4H-Ge [P6_3/mmc] (+3% biaxial strain in the (10-10) plane, other dimensions held) was studied in PBEsol (remark: doubtful: the k-mesh, or the interpolation on it, may be too coarse), where its lowest optical phonon at the zone centre (negative if imaginary) equals 47.51 cm⁻¹.
Within PBEsol, the tungsten aluminum nitride WAl3N2 [Imm2] is found to have a lowest optical phonon at the zone centre (negative if imaginary) of -118.4 cm⁻¹.
IrPt intermetallic [R-3m] was studied in r2SCAN, where its lowest optical phonon at the zone centre (negative if imaginary) equals 110.4 cm⁻¹.
Within PET-MAD-S 1.6 (machine-learned potential), In2AlN2Sb [Imm2] is found to have a lowest optical phonon at the zone centre (negative if imaginary) of 56.39 cm⁻¹.
Within LDA, RuPt [R-3m] is found to have a lowest optical phonon at the zone centre (negative if imaginary) of 123.1 cm⁻¹.
Within PBE, the lithium barium iodide Li2BaI4 [P-42m] is found to have a lowest optical phonon at the zone centre (negative if imaginary) of 23.76 cm⁻¹.
Within MACE-MPA-0 (machine-learned potential), the lanthanum titanium iron oxide La2TiFeO6 [P4/mmm] is found to have a lowest optical phonon at the zone centre (negative if imaginary) of -100.8 cm⁻¹.
Sc5InN6 [C2/m] was studied in PET-MAD-S 1.6+D3(BJ) (machine-learned potential), where its lowest optical phonon at the zone centre (negative if imaginary) equals 139.7 cm⁻¹.
hcp Ir [P63/mmc] was studied in r2SCAN, where its lowest optical phonon at the zone centre (negative if imaginary) equals 120.2 cm⁻¹.
ordered Sc0.5In0.5N [R-3m] was studied in PBE, where its lowest optical phonon at the zone centre (negative if imaginary) equals 124.1 cm⁻¹ and its mean electronic relative permittivity equals 9.240.
Li2HgSn [F-43m] was studied in PET-MAD-S 1.6 (machine-learned potential), where its lowest optical phonon at the zone centre (negative if imaginary) equals 100.8 cm⁻¹.
In3Al2As5 [Imm2] was studied in PBEsol, where its lowest optical phonon at the zone centre (negative if imaginary) equals 46.94 cm⁻¹.
Within GFN1-xTB (tight binding), the indium aluminum gallium phosphide In3AlGa2P6 [P31m] is found to have a lowest optical phonon at the zone centre (negative if imaginary) of 54.22 cm⁻¹.
half-Heusler MgCuSb (-0.75% biaxial strain in the (001) plane) was studied in AM05, where its lowest optical phonon at the zone centre (negative if imaginary) equals 171.3 cm⁻¹.
wurtzite GaN [P63mc] was studied in PBE, where its lowest optical phonon at the zone centre (negative if imaginary) equals 137.4 cm⁻¹ and its mean electronic relative permittivity equals 5.991. When it is measured, the electronic permittivity is 5.35 (hexagonal, 298 K).
Within MACE-MPA-0 (machine-learned potential), the lanthanum palladium indium oxide LaPdInO4 [I4mm] is found to have a lowest optical phonon at the zone centre (negative if imaginary) of -85.07 cm⁻¹.